Calculations on the (001) surface plane of La₂Tm₃Ru₂ in I4/mmm with r2SCAN yield a specific surface energy of 0.7 J/m2.

Calculations on the (101) surface of Rb2HgI2Cl2 in P21/m with r2SCAN+rVV10 yield a specific surface energy of 0.2 J/m2.

Calculations on the (001) surface of Ga2Ge2O7 in C2/m with r2SCAN (remark: perhaps lowered by a distortion) yield a specific surface energy of 0.9 J/m2.

Calculations on the (013) surface plane of Y₃Ge₈ in Immm with r2SCAN yield an E_vac − E_F of 4.5 eV.

Calculations on Sc₂InS in R3̄m with r2SCAN yield a total magnetic moment per atom of 0.0 Bohr magnetons per atom.

With r2SCAN, we obtain for a neutral C vacancy in TiV2C2 in R-3m (C-rich) a formation energy E_f of 2.5 eV.

With r2SCAN, we obtain for FeAl₂SiN₄ in Pmn2₁ a ΔE_f of -1.2 eV per atom.

Calculations on HgZn₃Te₄ in I4̄2m with HSE06 yield a calculated E_g^dir of 1.55 eV.

With r2SCAN+rVV10, we obtain for the (321) surface of Ba4Bi2Te in I-42d a specific surface energy of 0.6 J/m2.

With HSE06, we obtain for CdBe₂S₃ in Cmc2₁ a calculated electronic band gap of 4.2 eV.

Calculations on bcc Fe in Im-3m with r2SCAN yield a density ρ of 7.88 g/cm^3, an E_compound − E_competing phases of 0 meV/atom, a cohesion energy of 4.66 eV per atom and a total density of states (TDOS) at E_F of 0.73 per eV per atom. In experiments on it, the density is 7.86 g/cm³ (bc cubic, 293 K) and the cohesive energy is 4.29 eV per atom (0 K).

Calculations on the (010) surface of Sr7Sn23Sb2O32 in P1 with r2SCAN (remark: may be polar) yield a specific surface energy of 0.4 J/m2.